Computed values

r2SCAN+rVV10 run on amorphous HfO2 with 6.7 OH per nm², reaction O-H* + Hf(NMe2)4 → O-Hf(NMe2)3* + HNMe2 (Hf(NMe2)4 = tetrakis(dimethylamido)hafnium) at a full inhibitor layer of octylphosphonic acid (bound by OctPO3H2 + OH* → PC8H17O3* + H* + H2O; 5.0 per nm²), less one molecule per cell,, 1.19 nm² cell (remark: not checked against measurements; from a constrained structure, not a true saddle; one patch of a glass that a learned potential made; the reference layer relaxed to a lower form) finished: apparent activation energy relative to the separated reactants = 4.64 eV, reaction barrier from the adsorbed state = 5.37 eV, change in transition-state energy on inhibition, inhibited minus uninhibited, most favourable site on each surface = 6.69 eV
transition-state theory on rev-vdW-DF2//r2SCAN+rVV10 run on amorphous SiO2 with 4.1 OH/nm², reaction [C2H3O2]* + CoCp(CO)2 → [C2H3O2]Co(C5H5)(CO)* + CO (CoCp(CO)2 = dicarbonyl(cyclopentadienyl)cobalt) at a full inhibitor layer of acetic acid (bound by AcOH + OH* → C2H3O2* + H2O; 3.4 per nm²), less one molecule per cell,, 1.45 nm² cell, gas at 10 Pa (remark: not checked against measurements; a structure isn't fully relaxed; an unconfirmed saddle; one patch of a glass that a learned potential made; the slab has a lower form; with estimated vibrations) finished: log10(r_net / s⁻¹) per site at 150 °C, competing reactions neglected = -16.9, log10(r_net / s⁻¹) per site at 250 °C, competing reactions neglected = -13.7, log10(r_net / s⁻¹) per site at 350 °C, competing reactions neglected = -11.6
r2SCAN+rVV10 run on clean (100) surface of TiN, reaction Mo(cht)(CO)3 → C10H7MoO3* + H* (by C-H scission, on the surface's metal atoms; Mo(cht)(CO)3 = tricarbonyl(cycloheptatriene)molybdenum) at a full inhibitor layer of ethanol (bound by EtOH → C2H5O* + ½ H2; 6.7 per nm²), 1.78 nm² cell (remark: not checked against measurements; from a constrained structure, not a true saddle; other bonds change too) finished: apparent activation energy relative to the separated reactants = 2.46 eV, change in transition-state energy on inhibition, inhibited minus uninhibited, most favourable site on each surface = 3.17 eV